First-principles data

With r²SCAN, we obtain for the C1 Hf2 N1(0 0 1) surface (No. 141) a work function of 2.74 eV.
Calculations on the Hf1 Pt1 Zn2(2 1 1) surface (No. 225) with r²SCAN yield a work function of 4.25 eV.